Crystal	Symmetry	System	Method	Remark	Lowest principal value of the elastic dipole tensor for q = +1, E_F = E_VBM (positive = expansive) [eV]	P_2 (principal elastic dipole components ordered P_1 ≤ P_2 ≤ P_3, positive = expansive), q = +1, E_F = E_VBM [eV]	Elastic dipole tensor, max. principal value (q = +1, E_F at VBM, > 0 for expansion) [eV]
HfO2	Pca21, #29	complex of substitutional La on the Hf site and substitutional N on the O site (La_Hf–N_O), ground-state configuration in each charge state	HSE06 hybrid DFT	the supercell may bias an open shell's anisotropy; not checked against measurements	17.1	22.2	26.1